{"compound": "C at the (221)[1-10] Σ9 STGB of fcc Cu", "system": "interstitial solute, areal density 5.21 nm⁻²", "method": "r²SCAN + Landauer transport", "remark": "this method missed its lab check on pure metals' clean boundaries", "solute-induced increase in specific grain boundary resistance [fΩ m²]": 0.26, "specific resistance [fΩ m²]": 0.508, "mean electron reflectance [%]": 36.6, "areal Landauer conductance [×10¹⁵ S/m²]": 0.7213}